{"compound": "tetragonal Au2AsPO8", "space_group": "P-4", "method": "rSCAN", "volume [Å³ per atom]": 13}
{"compound": "TaWCo6", "space_group": "Pmm2", "method": "MACE-MPA-0 (machine-learned potential)", "volume [Å³ per atom]": 12}
{"compound": "monoclinic Mo2Cr3C2", "space_group": "C2/m", "method": "PET-OMat-S (machine-learned potential)", "volume [Å³ per atom]": 11}
{"compound": "tetragonal CdInGaSiAs4", "space_group": "I-4", "method": "PET-OMat-S (machine-learned potential)", "volume [Å³ per atom]": 26}
{"compound": "rhombohedral V2S3", "space_group": "R-3c", "method": "PBEsol", "volume [Å³ per atom]": 15}
{"compound": "tetragonal Nb2Ru", "space_group": "I4/mmm", "method": "PBEsol", "volume [Å³ per atom]": 16}
{"compound": "In5P2As2Sb", "space_group": "Cm", "method": "PBEsol", "volume [Å³ per atom]": 28}
{"compound": "tetragonal Ru2Rh2NiAl5", "space_group": "P4mm", "method": "PBEsol", "volume [Å³ per atom]": 13}
{"compound": "tetragonal Ti2Rh4Ni2B", "space_group": "I4/mmm", "method": "r2SCAN", "volume [Å³ per atom]": 13}
{"compound": "monoclinic Cd2Al8As7PS2", "space_group": "Pm", "method": "r2SCAN", "volume [Å³ per atom]": 23}
{"compound": "Cu2HfS3", "space_group": "P21/m", "method": "PET-MAD-S 1.6+D3(BJ) (machine-learned potential)", "volume [Å³ per atom]": 19}
{"compound": "orthorhombic Rb4Zn2PbSn", "space_group": "Amm2", "method": "vdW-DF-cx", "volume [Å³ per atom]": 38}